Simulation summary

Q: What does r2SCAN shifted to the HSE06 gap give for ZnSeF in C2?
A: The computed onset above band gap is 0.25 eV, the onset of direct absorption at 10 per μm is 2.97 eV, the direct absorption at 589 nm is 0.00 per μm and the efficiency of an ideal solar cell 0.5 μm thick by direct absorption is 6.8 %.

Q: What does r2SCAN+rVV10 shifted to the HSE06 gap give for TmPm3Li4Te8 in R-3m, no. 166 (remark: 4f levels left out)?
A: The computed onset above band gap is 1.20 eV, the onset of direct absorption at 10 per μm is 2.67 eV, the direct absorption at 589 nm is 0.22 per μm and the efficiency of an ideal solar cell 0.5 μm thick by direct absorption is 9.3 %.

Q: What does r2SCAN shifted to the HSE06 gap give for Be3Os in I4/mmm, no. 139?
A: The computed onset above band gap is 1.30 eV, the onset of direct absorption at 10 per μm is 1.91 eV, the direct absorption at 589 nm is 20 per μm and the efficiency of an ideal solar cell 0.5 μm thick by direct absorption is 4.1 %.

Q: What does r2SCAN+rVV10 shifted to the HSE06 gap give for NpOCl in R-3m, no. 166?
A: The computed onset above band gap is 0.10 eV, the onset of direct absorption at 10 per μm is 2.52 eV, the direct absorption at 589 nm is 0.00 per μm and the efficiency of an ideal solar cell 0.5 μm thick by direct absorption is 13.3 %.

Q: What does r2SCAN shifted to the HSE06 gap give for RhSc2Na2O6 in C2/m, no. 12?
A: The computed onset above band gap is 0.20 eV, the onset of direct absorption at 10 per μm is 2.06 eV and the efficiency of an ideal solar cell 0.5 μm thick by direct absorption is 14.8 %.

Task: estimate the r2SCAN+U shifted to the HSE06 gap result for Sr3Fe2MoO9 in C2/m.
Answer: computed onset above band gap 0.49 eV, onset of direct absorption at 10 per μm 3.42 eV, direct absorption at 589 nm 0.00 per μm and efficiency of an ideal solar cell 0.5 μm thick by direct absorption 8.3 %

Q: What does r2SCAN shifted to the HSE06 gap + spin-orbit coupling give for Li3BiI6 in C2?
A: The computed onset above band gap is 0.09 eV, the onset of direct absorption at 10 per μm is 2.51 eV, the direct absorption at 589 nm is 0.00 per μm and the efficiency of an ideal solar cell 0.5 μm thick by direct absorption is 12.4 %.

Q: What does r2SCAN+rVV10 shifted to the HSE06 gap give for Ga2MgTe4 in I-42m, no. 121?
A: The computed onset above band gap is 0.13 eV, the onset of direct absorption at 10 per μm is 2.37 eV, the direct absorption at 589 nm is 5.2 per μm and the efficiency of an ideal solar cell 0.5 μm thick by direct absorption is 28.6 %.

Q: What does r2SCAN+U+rVV10 shifted to the HSE06 gap give for Ti2Cs3Cl9 in P6_3/mmc, no. 194?
A: The computed onset above band gap is 0.02 eV, the onset of direct absorption at 10 per μm is 4.62 eV, the direct absorption at 589 nm is 0.00 per μm and the efficiency of an ideal solar cell 0.5 μm thick by direct absorption is 2.5 %.

Q: What does r2SCAN+rVV10 shifted to the HSE06 gap give for Rb2NbS3 in P-1?
A: The computed onset above band gap is 0.20 eV, the onset of direct absorption at 10 per μm is 3.68 eV, the direct absorption at 589 nm is 0.00 per μm and the efficiency of an ideal solar cell 0.5 μm thick by direct absorption is 15.1 %.

Task: estimate the r2SCAN shifted to the HSE06 gap result for URh2Li3S6 in C2/m, no. 12.
Answer: computed onset above band gap 0.24 eV, onset of direct absorption at 10 per μm 0.98 eV and efficiency of an ideal solar cell 0.5 μm thick by direct absorption 8.9 %

Task: estimate the r2SCAN+rVV10 shifted to the HSE06 gap result for BaAuSbSe3 in P21/m.
Answer: computed onset above band gap 0.17 eV, onset of direct absorption at 10 per μm 2.21 eV, direct absorption at 589 nm 6.6 per μm and efficiency of an ideal solar cell 0.5 μm thick by direct absorption 23.3 %